{"formula": "ScSbSe3", "sg": "P21/m", "xc": "HSE06+D3(BJ)", "calculated band gap [eV]": 1.0}
{"formula": "Ca2HfZrSbP3", "sg": "Pm", "case": "at 4 GPa", "xc": "HSE06 hybrid DFT", "volume [Å³/atom]": 22}
{"formula": "Ir-Rh-Pt compound Ir2RhPt", "sg": "Pmm2", "xc": "PET-OMat-S (machine-learned potential)", "energy of formation [eV/atom]": 0.0}
{"formula": "SrIn2S4", "sg": "I422", "xc": "r2SCAN meta-GGA", "remark": "without LO-TO splitting", "top optical phonon [cm-1]": 356}
{"formula": "YSeF", "sg": "P63/mmc", "xc": "RPA@r2SCAN", "energy of formation [eV/atom]": -3.1}
{"formula": "BaMgAu2Si2", "sg": "P-3m1", "xc": "MACE-MPA-0 (machine-learned potential)", "shear modulus (Hill average) [GPa]": 32.54, "Young's modulus (Hill average) [GPa]": 84.02, "elastic constant C11 [GPa]": 130.5, "elastic constant C12 [GPa]": 51.11, "elastic constant C13 [GPa]": 42.39, "elastic constant C33 [GPa]": 85.87}
{"formula": "Ti-Pt-Cu compound TiPtCu", "sg": "P-6m2", "xc": "BLYP", "density of states within about 0.2 eV of the Fermi level [states/eV per atom]": 1.057, "mean Fermi velocity [10⁵ m/s]": 3.857}
{"formula": "AuGeBi", "sg": "P3m1", "xc": "DFT (PBEsol)", "volume [Å³/atom]": 23}